Simulation summary

PBE0 gives Si-site Ge (GeSi) in Rb₂SiS₃ (C2/m) (sublattice concentration 1/6) a theoretical max. energy gap near EF of 4.466 eV and a theoretical E_gap (HOMO-LUMO) of 4.466 eV.

HSE06 gives Tl5F3Br2 (C2/m) a theoretical max. energy gap near EF of 2.898 eV and a theoretical E_gap (HOMO-LUMO) of 2.898 eV.

HSE06 predicts that As-site Si (SiAs) in a sheet of InAsS₃ (sublattice concentration 1/4) has a theoretical max. energy gap near EF of 0.957 eV and a theoretical E_gap (HOMO-LUMO) of 0.000 eV.

HSE06 gives Sb-site Si (SiSb) (8-fold site) in RbSb (P2₁/c) (sublattice concentration 1/16) a theoretical max. energy gap near EF of 0.810 eV, a theoretical E_gap (HOMO-LUMO) of 0.810 eV, a total spin moment per cell of 1 μB and a max. atomic spin moment ms of 0.294 μB. In experiments on undoped RbSb (phase not stated), the band gap is 0.88 eV.